Simulation summary

1. lutetium germanide LuGe$_3$ (Cmcm, #63), in the TiGe$_3$ lattice: DFT (PBEsol) bulk elastic modulus 154 GPa
2. Mo-Co-Al compound Mo$_2$Co$_3$Al (Cmmm, #65), at a pressure of 4 GPa: vdW-DF2 density of states within about 0.2 eV of the Fermi energy 0.873 states/eV per atom